Simulation summary

cristobalite-like germanium(IV) selenide [I-42d], Ni_Ge
functional: HSE06
minimum Ni–Se interatomic distance in charge state -2: 2.39 Å
displacement of Ni from the lattice site in charge state -2: 0.22 Å